First-principles data

At the LAK level, ordered RuAs1.5P0.5 [#6] shows a computed electronic band gap of 0.6 eV.